Calculated properties

At the r2SCAN level, an O atom (bonded to 3 In; 3.38 Å from the defect) at an O vacancy holding one H (charge -1; as H on metal; the missing O was bonded to 2 In and 1 Zn; nearest metals In at 1.4 Å, In at 2.4 Å, Zn at 2.6 Å, Ga at 3.1 Å and In at 3.7 Å) in amorphous InGaZnO4 of low density (4.75 g/cm³) (remark: such values missed their lab check; a learned potential made the glass; metals trap two of the electrons, and in HSE06 such forms are almost never as stable as charge +1) shows a ¹⁷O quadrupole coupling constant (C_Q) of 5.79 MHz and an EFG tensor asymmetry of 0.71.